{"compound": "NaCaLaF6", "space_group": "P3", "system": "-1% biaxial strain in the (0001) plane", "method": "vdW-DF3-opt1", "computed smallest direct gap [eV]": 7.212}
{"compound": "TiPt5P", "space_group": "P4/mmm", "system": "+2.25% shear strain between [110] and [001]", "method": "DFT (r2SCAN)", "lowest optical phonon at the zone centre (negative if imaginary) [cm⁻¹]": 69.44}